First-principles data

## ZrPt3Al2 in P6_3/mmc, no. 194, Si atom occupying an Al lattice site (Si_Al), 1 out of 12
LDA results
remark: doubtful: it includes the strain energy of another functional's geometry
substitutional energy: 0.74 eV

## Zr3TiS8, As substituting for S (next to 1 Ti and 2 Zr) in a sheet, 1 in 24
HSE06 results
remark: doubtful: it includes the strain energy of another functional's geometry
substitutional energy: 2.94 eV

## CsLaTe2 in R-3m, S substituting for Te, 1 in 14
r²SCAN results
substitutional energy: -0.66 eV

## In2Ga4P5Sb in Cm, Sn substituting for Ga (site 4 of 4), 1 in 12
PET-OMat-S+D3(BJ) (machine-learned potential) results
substitutional energy: 0.90 eV

## SnGe4S2Te3 in Cm, no. 8, O atom occupying a S lattice site (O_S) (3-fold site), 1 out of 6
r²SCAN results
remark: doubtful: the cells may differ in a second way, such as a distortion that only some of them made, so their differences needn't come from the stated change
substitutional energy: -1.66 eV

## BaPtSnGe2 in I4mm, no. 107, Ag atom occupying a Pt lattice site (Ag_Pt), 1 out of 5
LDA results
remark: doubtful: it includes the strain energy of another functional's geometry
substitutional energy: 1.44 eV

## double perovskite La2ZnPtO6, Se atom occupying an O lattice site (Se_O) (site 3 of 3), 1 out of 24
HSE06 results
substitutional energy: 4.13 eV

## RbCuTe3 in C2/c, no. 15, Cd atom occupying a Cu lattice site (Cd_Cu), 1 out of 6
PET-OMat-S (machine-learned potential) results
remark: doubtful: it relaxed to a cell whose proportions differ from the given one's by over 8%
substitutional energy: -0.37 eV

## LaTaN2O in Fmm2, no. 42, As atom occupying a N lattice site (As_N) (6-fold site), 1 out of 16
r²SCAN+SOC results
remark: doubtful: it includes the strain energy of another functional's geometry
substitutional energy: 3.81 eV

## ZrSn4S10, P atom occupying a S lattice site (P_S) (site 2 of 5) in a sheet, 1 out of 20
SevenNet-l3i5 (machine-learned potential) results
substitutional energy: 1.46 eV

## Ag2Zn3Al2 in C2/m, no. 12, Cd atom occupying an Al lattice site (Cd_Al), 1 out of 8
mBEEF results
remark: doubtful: it includes the strain energy of another functional's geometry
substitutional energy: 0.22 eV

## LiLa2FeO6 in R-3, no. 148, Bi atom occupying a Fe lattice site (Bi_Fe), 1 out of 4
r²SCAN+rVV10 results
remark: not the ground state
substitutional energy: 2.87 eV

## rock-salt CdSe, Bi atom occupying a Se lattice site (Bi_Se), 1 out of 16
PBEsol results
substitutional energy: 1.97 eV

## WIr2In in P4/mmm, no. 123, Ag atom occupying an In lattice site (Ag_In), 1 out of 8
r²SCAN results
substitutional energy: 0.13 eV

## TaCoSi in Pnma, no. 62, Al atom occupying a Si lattice site (Al_Si), 1 out of 8
MACE-MPA-0 (machine-learned potential) results
substitutional energy: 1.38 eV

## TlCuHfSe3 in Cmcm, no. 63, Mg atom occupying a Cu lattice site (Mg_Cu), 1 out of 6
MACE-MPA-0 (machine-learned potential) results
substitutional energy: -1.26 eV

## SrNiCuSi in P-6m2, no. 187, Au atom occupying a Cu lattice site (Au_Cu), 1 out of 8
LDA results
remark: doubtful: it includes the strain energy of another functional's geometry
substitutional energy: -0.21 eV

## TaReS4 in P-1, no. 2, Br atom occupying a S lattice site (Br_S) (site 3 of 4), 1 out of 24
HSE06+D3(BJ) results
substitutional energy: 0.15 eV

## LiH2OCl in Pmma, no. 51, Se atom occupying a Cl lattice site (Se_Cl), 1 out of 8
PET-OMat-S (machine-learned potential) results
substitutional energy: 3.17 eV

## Lu2ScAlO6 in C2/m, Y substituting for Sc, 1 in 4
SevenNet-l3i5 (machine-learned potential) results
substitutional energy: 0.95 eV

## MoRu10Co in R-3, no. 148, Pd atom occupying a Co lattice site (Pd_Co), 1 out of 4
HSE06 results
substitutional energy: -1.01 eV

## L12 Fe3Ge, Pb atom occupying a Ge lattice site (Pb_Ge), 1 out of 8
r²SCAN results
substitutional energy: 2.10 eV

## La2ScRh4Ge3 in C222, no. 21, Sb atom occupying a Ge lattice site (Sb_Ge) (8-fold site), 1 out of 9
PBEsol results
substitutional energy: -0.23 eV

## MnSe in I-4m2, Al substituting for Mn, 1 in 16
r²SCAN results
substitutional energy: 1.16 eV